Calculated properties

Compound	Symmetry	System	Theory	Remark	Result
alpha-quartz germanium dioxide	P3121	N-on-O substitution adjacent to an Al-on-Ge substitution, in its lowest form at each charge	HSE06	the supercell may bias an open shell's anisotropy; depends on the cell's size; not checked against measurements	algebraically smallest eigenvalue of Pij, the elastic dipole tensor, in the +1 charge state with EF at the valence-band edge (positive if the crystal expands) -16.6 eV; intermediate principal value of the elastic dipole tensor (positive = expansive) for charge state +1, Fermi level at the VBM 3.9 eV; largest elastic dipole eigenvalue at charge +1, Fermi energy at the valence-band maximum (positive if the lattice expands) 5.9 eV
wurtzite zinc oxide	-	Li-on-Zn substitution adjacent to an Ag-on-Zn substitution, charge 0, spin 1, about Cs symmetry, nucleus: O with 3 Zn at 1.95 to 1.99 Å and 1 Ag at 2.12 Å, 2.12 Å from the atom with the most spin, mean of 2 alike	HSE06	-	smallest-magnitude principal value of the ¹⁷O hyperfine tensor -2.86 MHz; ¹⁷O principal hyperfine coupling constant (middle by magnitude) 3.58 MHz; ¹⁷O HFC principal value Aii (greatest in magnitude) -34.1 MHz; A_iso^core(¹⁷O) 12.5 MHz
(101) surface of α-cristobalite SiO2 with a single-silanol density of 4.9 nm⁻²	-	W atom (in CH3Cl3W; bonded to C and 3 Cl, and to O of the surface) of the adsorbed product of the step O-WCl4* + AlMe3 → O-WMeCl3* + AlMe2Cl (earlier: WCl5 binds at O-H and loses Cl as HCl), coverage 0.61 per nm²	r2SCAN ΔSCF on r2SCAN+rVV10 geometries	its lab check passed, but had no case like this; its calibration, in a metal, may not carry over; the product may have lower forms; about the mean of a spin-split line; less sure for a transition metal in a compound	W 4f7/2 core-level binding energy (CLBE, from the surface's pre-adsorption vacuum level, aligned to one measured peak) 40.54 eV
amorphous Ga-Zn mixed oxide with a molar Ga-to-Zn ratio of 2:1	-	Zn atom (bonded to 4 O; 3.00 Å from the defect) at an O vacancy holding one H (charge +1; as H on metal; the missing O was bonded to 2 Ga and 1 Zn; nearest metals Ga at 1.7 Å, Zn at 3.0 Å, Ga at 3.0 Å, Ga at 3.2 Å and Ga at 3.5 Å)	LAK on r2SCAN geometries	such values missed their lab check; a learned potential made the glass; includes a lasting rearrangement of the glass	⁶⁷Zn NMR quadrupolar coupling parameter C_Q 32.2 MHz